Simulation summary

DFT (r2SCAN) run on BiPd6O8 [Fm-3m] finished: formation energy per atom = -0.72 eV/atom
r²SCAN + spin-orbit coupling run on K2ThTe3O12 [Pnma] finished: valence-band spin splitting = 0.00 meV, k-linear spin-splitting coefficient of the valence band = 0.00 eV Å, conduction-electron spin splitting = 0.00 meV, spin-splitting coefficient α for conduction electrons = 0.00 eV Å
DFT (r2SCAN) run on ScPd2InGa2 [P-3m1] finished: mean Bader charge on scandium atoms = 1.54 e, mean Bader charge on palladium atoms = -0.98 e, mean Bader charge on indium atoms = 0.36 e, mean Bader charge on gallium atoms = 0.03 e
r²SCAN+rVV10 run on PaHf2Se6 [C2/m] finished: magnetic moment = 0.10 μB/atom
hybrid DFT (HSE06) run on BiInTe [Pnma] finished: computed E_g^dir = 0.96 eV, computed band gap with SOC = 0.35 eV, computed E_g^dir (with SOC) = 0.36 eV
DFT (r2SCAN) run on La5Ir2In2 [Cmce] finished: formation energy per atom = -0.65 eV/atom
DFT (r2SCAN) run on Sr2ZnO3 [Immm] finished: strontium electric field gradient (V_zz) = 0.50 ×10²¹ V/m², Sr-site field-gradient asymmetry parameter = 0.90, absolute value of the nuclear quadrupole coupling constant of strontium = 3.72 MHz, highest Sr NQR frequency = 0.577 MHz, zinc electric field gradient (V_zz) = 20.6 ×10²¹ V/m², Zn-site field-gradient asymmetry parameter = 0.01
DFT (r2SCAN) run on Zn4Al [R-3m] (remark: metallic, and in good metals electrons carry most of the heat) finished: ratio of bulk modulus to shear modulus = 5.06, longitudinal wave velocity = 4.12 km/s, transverse sound velocity = 1.63 km/s, mean sound velocity v_m = 1.85 km/s, Debye temperature = 224 K, minimum lattice thermal conductivity = 0.68 W/(m K)
DFT (r2SCAN) run on K2(AsF6)F2 [C2/m] finished: energy above the ground-state hull = 36 meV/atom, E_coh = 3.50 eV/atom, density ρ = 2.71 g/cm^3
DFT (r2SCAN) run on La2CuZn16 [R3m] finished: mean Bader charge on lanthanum atoms = 1.40 e, mean Bader charge on copper atoms = -0.25 e, mean Bader charge on zinc atoms = -0.16 e
r²SCAN+rVV10 run on ScTe2 [C2/m] finished: bulk modulus = 62 GPa
r²SCAN shifted to the HSE06 gap run on Na2AgZrF8 [Cmmm] finished: threshold energy for direct absorption of 1 per micrometer = 3.08 eV, computed absorption edge offset above E_g = 0.03 eV, threshold energy for direct absorption of 10 per micrometer = 3.08 eV, α_dir(589 nm) = 0.00 per μm, η_max of an ideal 0.5 μm thick solar cell (direct transitions only) = 1.1 %
DFT (r2SCAN) run on Cs2KYbF6 [Fm-3m] finished: energy above the ground-state hull = 0.0 meV/atom, E_coh = 4.43 eV/atom, density ρ = 4.77 g/cm^3, formation energy per atom including spin-orbit coupling = -3.492 eV/atom
DFT (r2SCAN) run on La5Pd2Au5 [C2/m] finished: bulk modulus = 77 GPa
DFT (r2SCAN) run on Ti4Ru7Ge6 [Im-3m] finished: volume = 14.8 A^3/atom
DFT (r2SCAN) run on YZrAs [I4/mmm] finished: imaginary dielectric function ε_2 (interband only) at 3 eV = 10, imaginary dielectric function ε_2 (interband only) at 5 eV = 10
r²SCAN+rVV10 shifted to the HSE06 gap run on Na2SbAsTe4 [P2/m] finished: computed absorption edge offset above E_g = 0.49 eV, threshold energy for direct absorption of 10 per micrometer = 1.61 eV, α_dir(589 nm) = 43 per μm, η_max of an ideal 0.5 μm thick solar cell (direct transitions only) = 17.8 %
DFT (r2SCAN) run on Na2HfGeSe4 [P2/m] finished: absolute value of the nuclear quadrupole coupling constant of germanium = 9.22 MHz, highest Ge NQR frequency = 1.54 MHz
DFT (r2SCAN) run on ScNi2Ge2 [P4/nmm] finished: ⟨ε_2^inter⟩ (800–2500 nm) = 26
r²SCAN+rVV10 run on K2ZrGeS5 [Cmc21] finished: electron density-of-states effective mass = 0.71 m_0, N_c at 300 K = 1.5e+19 cm⁻³, energy distance from the lowest conduction band to the next = 0.21 eV, hole effective mass = 1.2 m_0, m*_DOS,h = 2.7 m_0, effective valence band density of states (300 K) = 1.1e+20 cm⁻³
DFT (r2SCAN) run on NbRhIrZn [I-4m2] finished: N(E_F) = 0.32 per eV per atom
DFT (r2SCAN) run on Ni3PtSi4 [Pmm2] finished: absorption cross section per unit volume of a small sphere in water from 400 to 700 nm = 12 μm²/μm³, absorption cross section per unit volume of a small sphere in water from 700 to 1350 nm = 5.3 μm²/μm³
DFT (r2SCAN) run on SrHf4N6 [Cmcm] finished: volume = 13.1 A^3/atom
DFT (r2SCAN) run on Fe6Pd12Au [R-3] finished: formation energy per atom = -0.12 eV/atom